Calculated properties

We ran r²SCAN on Li4GaGe [P6/mmm] and found that its shear modulus is 33 GPa and its Young's modulus is 78 GPa.